DFT results

[HSE06 hybrid DFT] Cl on O's site in amorphous InGaZnO4 (remark: a learned potential made the glass; not checked against measurements; some of its traps are shallow in r2SCAN, and may ionise in a larger cell): standard deviation of the ε(+1/-1) transition level across defect sites = 0.41 eV